Calculated properties

r2SCAN meta-GGA run on double perovskite Ba2LiO6Os finished: magnetic moment = 0.1 μB/atom
r2SCAN with HSE06 band edges run on monoclinic dysprosium iodate (space group P21/c), O monovacancy, site 4e at 0.22 0.21 0.82 (remark: further charges may be stable) finished: zero phonon line (electron capture at charge +1) = 2.83 eV, relaxation energy (electron capture at charge +1) = 1.02 eV, mean phonon energy (electron capture at charge +1) = 52 meV, classical barrier to nonradiative capture (electron capture at charge +1) = 0.80 eV, emission peak if radiative (electron capture at charge +1) = 1.81 eV, emission width at 300 K (electron capture at charge +1) = 0.62 eV
r2SCAN with HSE06 band edges run on tetragonal YOF (space group P4/nmm), Mg on Y's site (remark: further charges may be stable) finished: transition level above valence band (0/-1) = 1.40 eV, transition level below conduction band (0/-1) = 5.24 eV
r2SCAN with HSE06 band edges run on monoclinic O11Se2V2 (space group C2/c), F incorporated on the O sublattice, site 8f at 0.15 0.12 0.91, in equilibrium with the phases into which the crystal would decompose (remark: further charges may be stable) finished: formation energy with Fermi level in mid gap = 0.01 eV
r2SCAN meta-GGA run on CsCl-type TmZn, (111) face, top layer Zn, then Tm finished: work function = 3.8 eV
r2SCAN meta-GGA run on TeS0.25O1.75 (space group P41212), statistically disordered mixed crystal finished: volume = 17 Å³/atom
r2SCAN+rVV10 run on monoclinic PdSe3Si (space group C2/m), (001) face, top layer Se, then Si finished: tensile surface stress averaged over directions = 0.1 N/m
HSE06 hybrid DFT run on zinc-blende beryllium sulphide (space group F-43m), interstitial H atom finished: transition level above valence band (+1/-1) = 2.42 eV, transition level below conduction band (+1/-1) = 1.68 eV